Relaxed structures from a DFT study of the aqueous cleavage of the Si-Si bond of SiH(SiH3)2-SiH3 (a cluster model of silicon) by OH⁻; 6 further explicit waters

They can include metastable forms and fragments. Learned potentials proposed many of the starting structures.

The reactants' complex (23 H, 7 O and 4 Si atoms, charge -1, singlet), relaxed in B3LYP-D4 in a continuum of water:
34
pbc="F F F"
Si -1.275 -0.71 2.891
Si 0.674 -0.777 1.589
Si 1.413 -2.996 1.414
Si 2.344 0.522 2.601
O 1.363 2.244 -1.152
O -1.907 -1.927 -0.894
O -2.158 1.289 -3.104
O 0.404 -1.74 -2.441
O -2.552 0.771 -0.43
O -0.653 2.525 0.637
O 0.375 0.782 -3.029
H -1.802 0.675 3.013
H -0.959 -1.207 4.258
H -2.341 -1.574 2.321
H 0.413 -0.245 0.23
H 2.602 -3.09 0.524
H 0.348 -3.875 0.864
H 1.795 -3.511 2.756
H 3.558 0.58 1.742
H 2.729 -0.07 3.91
H 1.876 1.913 2.838
H 1.004 1.651 -1.913
H -2.1 -0.993 -0.658
H -1.073 -1.881 -1.416
H -1.147 1.124 -3.123
H -2.27 2.224 -3.328
H 2.1 1.748 -0.765
H 1.212 -1.898 -1.931
H -2.479 1 -1.39
H -1.893 1.361 0.003
H -0.958 3.44 0.546
H 0.104 2.442 -0.004
H 0.433 -0.747 -2.685
H 0.819 0.947 -3.873

The products' complex (23 H, 7 O and 4 Si atoms, charge -1, singlet), relaxed in B3LYP-D4 in a continuum of water:
34
pbc="F F F"
Si 3.026 0.346 -2.646
Si 1.425 -0.749 -1.301
Si 0.243 -2.231 -2.71
Si 0.041 -2.945 1.753
O 0.45 0.291 -0.536
O -1.416 0.026 3.319
O -2.151 0.036 -0.705
O 0.351 2.838 -1.18
O 0.708 1.084 1.984
O -2.879 1.572 1.481
O -0.79 3.44 1.29
H 3.859 1.304 -1.864
H 3.954 -0.627 -3.29
H 2.376 1.124 -3.739
H 2.201 -1.618 -0.354
H -0.758 -3.054 -1.972
H -0.496 -1.492 -3.773
H 1.173 -3.175 -3.395
H -0.723 -3.563 2.866
H 1.082 -2.049 2.308
H 0.687 -4.017 0.956
H 0.398 1.85 -0.99
H -1.365 0.336 4.235
H -0.585 0.359 2.887
H -2.35 -0.88 -0.459
H -1.146 0.104 -0.641
H -0.882 -2.18 0.885
H -0.227 2.92 -1.953
H 0.654 0.722 1.052
H 0.322 1.98 1.89
H -2.678 1.034 0.676
H -2.482 1.046 2.211
H -0.443 3.314 0.376
H -1.58 2.853 1.337

An intermediate (23 H, 7 O and 4 Si atoms, charge -1, singlet), relaxed in B3LYP-D4 in a continuum of water:
34
pbc="F F F"
Si 2.364 2 -0.143
Si 0.421 1.125 0.823
Si -0.002 1.73 3.044
Si -0.741 3.305 0.136
O 1.064 -0.586 1.156
O -0.831 -2.53 1.373
O -0.194 -3.749 -1.1
O 1.735 -1.718 -1.163
O -2.072 -2.035 -2.282
O -2.967 -1.224 0.258
O 0.101 -0.396 -2.939
H 2.706 3.311 0.481
H 3.59 1.149 -0.045
H 2.162 2.262 -1.599
H -0.626 0.494 -0.033
H 0.557 0.824 4.095
H -1.47 1.802 3.302
H 0.547 3.089 3.316
H -2.193 3.341 0.544
H -0.256 4.672 0.549
H -0.836 3.432 -1.365
H 1.786 -0.63 1.803
H -0.133 -1.825 1.365
H -0.62 -3.072 0.579
H -0.899 -3.249 -1.574
H 0.59 -3.162 -1.179
H 1.566 -1.306 -0.266
H 2.697 -1.729 -1.281
H -2.439 -1.696 -1.434
H -1.375 -1.386 -2.534
H -2.76 -0.28 0.325
H -2.216 -1.673 0.728
H 0.75 -0.806 -2.318
H -0.004 0.514 -2.623

An intermediate (23 H, 7 O and 4 Si atoms, charge -1, singlet), relaxed in B3LYP-D4 in a continuum of water:
34
pbc="F F F"
Si -0.469 -3.283 -2.361
Si -0.528 -2.695 -0.082
Si 1.271 -3.684 1.06
Si -1.11 0.698 -2.455
O -0.425 -1.041 0.12
O 0.36 3.743 0.843
O -2.192 2.666 0.484
O 1.949 0.206 0.875
O -1.478 0.561 2.131
O 1.896 2.269 -0.962
O 0.875 1.933 2.802
H -0.271 -4.758 -2.457
H -1.725 -2.949 -3.081
H 0.67 -2.623 -3.052
H -1.801 -3.207 0.505
H 1.306 -3.26 2.486
H 2.563 -3.302 0.429
H 1.147 -5.166 1.015
H -2.103 1.844 -2.265
H -1.634 0.191 -3.787
H 0.04 1.547 -2.998
H -0.675 -0.476 -0.726
H 0.9 3.298 0.148
H -0.562 3.441 0.666
H -2.01 1.881 1.059
H -2.216 2.31 -0.422
H 1.131 -0.276 0.619
H 1.676 0.746 1.649
H -1.123 -0.074 1.469
H -0.679 0.991 2.508
H 1.301 1.978 -1.675
H 1.961 1.488 -0.356
H 0.733 2.698 2.183
H 1.221 2.303 3.627
